DFT results

Tl2CaO4 (#63), In dopant on a Tl site (InTl), 1 in 12 by DFT (PBEsol) → substitution energy -2.26 eV
V10Si6C (#162), Nb dopant on a vanadium site (Nb_{V}) (site 3 of 3), 1 in 20 by DFT (PBEsol) → substitution energy -0.16 eV
Bi2AlGa (#160), Sb dopant on a Bi site (SbBi) (next to 3 Al and 1 Ga), 1 in 14 by HSE06 hybrid DFT (remark: doubtful: it includes the strain energy of another functional's geometry) → substitution energy -0.46 eV
CuAu-type PtNi, Cr dopant on a Ni site (CrNi), 1 in 16 by MACE-MPA-0 (machine-learned potential) → substitution energy -0.54 eV
ScLiC2O6 (#148), Ge dopant on a C site (GeC), 1 in 8 by DFT (PBEsol) (remark: doubtful: two programs disagree under PBEsol) → substitution energy 1.08 eV
β-tungsten monoboride (#63), vanadium dopant on a W site, 1 in 14 by MACE-MPA-0 (machine-learned potential) → substitution energy -1.23 eV
cubic perovskite NbBaO3 (#221), Cs dopant on a Ba site (CsBa), 1 in 8 by r²SCAN+D3(BJ)-ATM+SOC (remark: doubtful: it includes the strain energy of another functional's geometry) → substitution energy 2.02 eV
MoWGeSi3 (#123), Ta dopant on a W site (TaW) (next to 2 Ge and 8 Si), 1 in 8 by DFT (PBEsol) → substitution energy -0.38 eV
fluorite-type platinum dialuminide (#225), As dopant on a Pt site (AsPt), 1 in 16 by HSE06 hybrid DFT (remark: doubtful) → substitution energy 1.44 eV
Ag3NO3Se (R3c), P substituting for N, 1 in 4 by PET-OMat-S (machine-learned potential) → substitution energy -1.37 eV
Ga2In6As5Sb3 (#6), Te dopant on a Sb site (TeSb) (next to 1 Ga and 3 In), 1 in 6 by r²SCAN+SOC (remark: doubtful: it includes the strain energy of another functional's geometry) → substitution energy -0.01 eV
Zn3MgSi2O8 (#44), Li dopant on a Mg site (LiMg), 1 in 4 by GAM (remark: doubtful: it includes the strain energy of another functional's geometry) → substitution energy 2.23 eV